Calculated properties

HISS gives substitutional Al on the Si site near the interface of nitrided SiO₂ on 4H-SiC(112̄0) (site 2.1 Å into 4H-SiC from slab interface 1) (remark: one site in one model; the same calculation in HSE06 missed its lab check) an ε(0/-1) − E_VBM, 4H-SiC of 0.47 eV.